Calculated properties

According to r²SCAN, an O atom (bonded to 1 In, 1 Ga and 2 Zn; 3.18 Å from the defect) at an O vacancy (charge +2; the missing O was bonded to 2 In and 2 Ga; nearest metals Ga at 2.2 Å, In at 2.3 Å, Ga at 2.3 Å, In at 2.7 Å and Zn at 3.0 Å) in amorphous InGaZnO4 (remark: not checked against measurements; a learned potential made the glass; includes a lasting rearrangement of the glass; without the cell's charged background, about 0.2 eV higher per unit of positive charge; with the core hole its sign may differ) has an initial-state O 1s binding energy relative to the average for oxygen in the defect-free film of 0.46 eV and a ΔEB(O 1s, initial state) with respect to the same site in the defect-free cell of 0.26 eV.
At the r²SCAN level, an O atom (bonded to 3 In; 2.62 Å from the defect) at an O vacancy (charge +2; the missing O was bonded to 4 In; nearest metals In at 2.2 Å, In at 2.5 Å, In at 2.9 Å, In at 3.0 Å and In at 3.6 Å) in In₂O₃ in the amorphous phase (remark: not checked against measurements; a learned potential made the glass; without the cell's charged background, about 0.2 eV higher per unit of positive charge; with the core hole its sign may differ) shows an initial-state O 1s binding energy relative to the average for oxygen in the defect-free film of 0.12 eV and a ΔEB(O 1s, initial state) with respect to the same site in the defect-free cell of 0.17 eV.
At the r²SCAN level, an O atom (bonded to 1 In and 2 Ga; 3.13 Å from the defect) at an O vacancy (charge 0; the missing O was bonded to 1 In and 2 Ga; nearest metals Ga at 1.6 Å, Ga at 1.7 Å, In at 2.2 Å, In at 3.3 Å and Ga at 3.5 Å) in amorphous In-Ga-O with In:Ga = 1:2 (remark: not checked against measurements; a learned potential made the glass; with the core hole its sign may differ) shows an initial-state O 1s binding energy relative to the average for oxygen in the defect-free film of -0.21 eV and a ΔEB(O 1s, initial state) with respect to the same site in the defect-free cell of -0.02 eV.
According to r²SCAN, an O atom (bonded to 4 In; 3.63 Å from the defect) at interstitial H (charge +1; as a hydroxyl; nearest metals Zn at 2.4 Å, Zn at 2.5 Å, Zn at 2.6 Å, In at 2.7 Å and Zn at 2.8 Å) in amorphous In-Zn-O with In:Zn = 1:3 (remark: not checked against measurements; a learned potential made the glass; includes a lasting rearrangement of the glass; without the cell's charged background, about 0.2 eV higher per unit of positive charge; with the core hole its sign may differ) has an initial-state O 1s binding energy relative to the average for oxygen in the defect-free film of 0.10 eV and a ΔEB(O 1s, initial state) with respect to the same site in the defect-free cell of 0.08 eV.
According to r²SCAN, an O atom (bonded to 2 In and 1 Ga; 3.23 Å from the defect) at interstitial H (charge +1; as a hydroxyl; nearest metals Ga at 2.4 Å, In at 2.7 Å, In at 2.8 Å, Ga at 3.1 Å and Ga at 3.3 Å) in amorphous In-Ga-O with In:Ga = 1:1 (remark: not checked against measurements; a learned potential made the glass; without the cell's charged background, about 0.2 eV higher per unit of positive charge; with the core hole its sign may differ) has an initial-state O 1s binding energy relative to the average for oxygen in the defect-free film of -0.57 eV and a ΔEB(O 1s, initial state) with respect to the same site in the defect-free cell of 0.05 eV.
According to r²SCAN, an O atom (bonded to 2 Ga and 2 Zn; to 2 Ga and 1 Zn without the defect; 2.82 Å from the defect) at an O vacancy (charge +2; the missing O was bonded to 1 Ga and 3 Zn; nearest metals Zn at 2.0 Å, Zn at 2.3 Å, Zn at 2.5 Å, Ga at 3.2 Å and Ga at 3.2 Å) in amorphous Ga-Zn-O with Ga:Zn = 1:1 (remark: not checked against measurements; a learned potential made the glass; includes a lasting rearrangement of the glass; without the cell's charged background, about 0.2 eV higher per unit of positive charge; with the core hole its sign may differ) has an initial-state O 1s binding energy relative to the average for oxygen in the defect-free film of 0.84 eV and a ΔEB(O 1s, initial state) with respect to the same site in the defect-free cell of 1.01 eV.
At the r²SCAN level, an O atom (neighbours Zn at 1.96 Å (which has 4 O), Zn at 1.98 Å (4 O), In at 2.25 Å (5 O), In at 2.29 Å (6 O); 2.46 Å from the defect) at interstitial H (charge -1; as H on metal; nearest metals Zn at 1.6 Å, In at 2.1 Å, Ga at 2.7 Å, Zn at 2.8 Å and In at 3.2 Å) in amorphous 2:1:1 indium-gallium-zinc oxide (remark: not checked against measurements; a learned potential made the glass; usually not the lowest form at this charge; without the cell's charged background, about 0.2 eV higher per unit of positive charge; with the core hole its sign may differ) shows an initial-state O 1s binding energy relative to the average for oxygen in the defect-free film of -0.18 eV and a ΔEB(O 1s, initial state) with respect to the same site in the defect-free cell of -0.35 eV.
At the r²SCAN level, an O atom (bonded to 1 In, 1 Ga and 1 Zn; to 2 In, 1 Ga and 1 Zn without the defect; 2.57 Å from the defect) at an O vacancy holding one H (charge -1; as H on metal; the missing O was bonded to 1 In, 1 Ga and 1 Zn; nearest metals Ga at 1.8 Å, Zn at 2.0 Å, In at 2.5 Å, Zn at 3.0 Å and Zn at 3.3 Å) in amorphous 2:1:2 indium-gallium-zinc oxide (remark: not checked against measurements; a learned potential made the glass; it may ionize in a larger cell; metals trap two of the electrons, and in HSE06 such forms are almost never as stable as charge +1; includes a lasting rearrangement of the glass; without the cell's charged background, about 0.2 eV higher per unit of positive charge; with the core hole its sign may differ) shows an initial-state O 1s binding energy relative to the average for oxygen in the defect-free film of -0.01 eV and a ΔEB(O 1s, initial state) with respect to the same site in the defect-free cell of -0.14 eV.